First-principles data

a free-standing (001) film of 6 cation layers cut from monoclinic (P21/c) Hf0.5Zr0.5O2, Hf and Zr in alternate planes, 2×1 cell, bare, doped with 1 Ba for Hf and 1 O vacancy per 53 Å² cell, dopants in the second cation layer at the face with the lower vacuum level before doping
functional: LDA on r²SCAN+rVV10 geometries
remark: not checked against measurements
Ba incorporation energy per Ba (rock-salt BaO in, monoclinic HfO2 out): 0.147 eV per Ba
vacuum-level step of the doped film minus that of the undoped film (each as the originally higher-level face minus the other): 0.34 eV